Simulation summary

Calculations on a free-standing 2D crystal of ordered GaTe0.5Se0.5 (bilayer, one layer rotated by 180°, Se at the hollow site) with PBEsol+D3(BJ) (remark: doubtful) yield a CBM depth below vacuum of 3.81 eV. With r2SCAN, we obtain for BaPdRuSiGe [C222] (2 + 2 superlattice) a ρ of 6.926 g cm⁻³, an avg. NN distance r_NN of 2.613 Å, a lattice parameter a of 5.884 Å, a lattice parameter b of 12.34 Å, a lattice parameter c of 11.77 Å and a mean Ge–neighbor distance (4 nearest neighbors) of 2.460 Å.